DFT results

ωB97X-D3(BJ) run on the gas-phase ligand exchange NbH2F3 + SiH4 → NbH3F2 + SiH3F finished: Nb–F bond distance (reacting bond, first reactant) = 1.86 Å, Mayer bond order of the first reactant's reacting niobium–fluorine bond = 0.97, q_Hirshfeld(Nb) in the first reactant = 0.95 e, reacting Si-H bond distance in reactant 2 = 1.48 Å, Mayer bond index for the Si-H bond that reacts in the second reactant = 0.96, Hirshfeld charge of the silicon atom in the second reactant = 0.29 e